First-principles data

Calculations on tetragonal Mo<sub>2</sub>Ga<sub>5</sub> in P4/mbm (sheared by +1.8% between the [100] and [001] axes) with PBE yield a ⟨d<sub>NN</sub>⟩ of 2.697 Å, a d<sub>min</sub>(Mo–first shell) of 2.681 Å and a first-shell Mo bond distance (max.) of 2.818 Å. Calculations on a 2D sheet of Sn<sub>3</sub>Ge<sub>5</sub>S<sub>4</sub>Se<sub>4</sub> (+3% in-plane biaxial strain) with PBEsol yield a ⟨d<sub>NN</sub>⟩ of 2.514 Å, a thickness between the outermost atoms of 8.057 Å, a d<sub>min</sub>(S–first shell) of 2.382 Å and a first-shell S bond distance (max.) of 2.710 Å. Calculations on Bi2O3 in Fdd2 (+2% biaxial strain in the (010) plane, other dimensions held) with PBEsol yield a ⟨d<sub>NN</sub>⟩ of 2.202 Å and a d<sub>min</sub>(O–first shell) of 2.198 Å. With PBEsol, we obtain for rhombohedral Cd<sub>3</sub>Al<sub>2</sub>O<sub>6</sub> in R3m (using the Cd<sub>3</sub>Ga<sub>2</sub>O<sub>6</sub> cell parameters) a ⟨d<sub>NN</sub>⟩ of 2.052 Å and a d<sub>avg</sub> (Al site to first-shell neighbours) of 2.019 Å. With PBE, we obtain for rhombohedral CaZnFe<sub>4</sub>O<sub>8</sub> in R3m (uniaxially strained by -4.5% along [1-100]) (remark: doubtful: the cells may differ in a second way, such as a distortion that only some of them made, so their differences needn't come from the stated change) a ⟨d<sub>NN</sub>⟩ of 1.950 Å, a d<sub>min</sub>(Fe–first shell) of 1.901 Å, a first-shell Fe bond distance (max.) of 2.312 Å and a mean ε<sub>trans</sub> of 1.616 %. With r2SCAN, we obtain for NbWTi2O8 in Pm, No. 6 (ε_biax = -1.5% in the (001) plane, all other strains zero) a ⟨d<sub>NN</sub>⟩ of 1.934 Å, a d<sub>min</sub>(W–first shell) of 1.916 Å and a first-shell W bond distance (max.) of 2.032 Å. Calculations on a 2D sheet of MoSe<sub>2</sub> (molybdenum diselenide) with PBE yield a ⟨d<sub>NN</sub>⟩ of 2.543 Å, a thickness between the outermost atoms of 3.342 Å, a unit-cell parameter a of 3.320 Å and a mean bond length between the Se site and its 3 nearest neighbours of 2.543 Å. Calculations on trigonal SnGe<sub>4</sub>Si in P3m1 (-2.25% biaxial strain in (11-20), no Poisson relaxation) with PBE yield a ⟨d<sub>NN</sub>⟩ of 2.452 Å, a d<sub>min</sub>(Ge–first shell) of 2.376 Å and a first-shell Ge bond distance (max.) of 2.626 Å. With r2SCAN, we obtain for InGa2P3 in Imm2 (on the lattice of InGa2As3) a ⟨d<sub>NN</sub>⟩ of 2.477 Å and a mean bond length between the P site and its 4 nearest neighbours of 2.520 Å. Calculations on rhombohedral Sc<sub>2</sub>BiAlO<sub>6</sub> in R3 (using the Sc<sub>2</sub>InAlO<sub>6</sub> cell parameters) with LDA yield a ⟨d<sub>NN</sub>⟩ of 1.951 Å and a mean bond length between the Bi site and its 6 nearest neighbours of 2.352 Å. Calculations on FeSi-type ruthenium monosilicide (+1.5% biaxial strain in (110), no Poisson relaxation) with PBE yield a ⟨d<sub>NN</sub>⟩ of 2.403 Å, a d<sub>min</sub>(Ru–first shell) of 2.395 Å and a first-shell Ru bond distance (max.) of 2.941 Å. Calculations on orthorhombic lanthanum tantalate (sheared by +2.4% between the [100] and [010] axes) with PBE yield a ⟨d<sub>NN</sub>⟩ of 2.037 Å, a d<sub>min</sub>(La–first shell) of 2.387 Å and a first-shell La bond distance (max.) of 3.100 Å.